DFT results

formula  system  method  remark  ¹⁷O quadrupole coupling C_Q (eQV_zz/h) [MHz]  EFG tensor asymmetry
amorphous InGaZnO4 of low density (5.53 g/cm³)  O atom (bonded to 2 Ga and 1 Zn; 3.43 Å from the defect) at an O vacancy (charge +2; the missing O was bonded to 2 In and 2 Ga; nearest metals In at 2.3 Å, Ga at 2.5 Å, In at 2.6 Å, Ga at 3.0 Å and Ga at 3.3 Å)  r²SCAN  such values missed their lab check; a learned potential made the glass  -5.22  0.72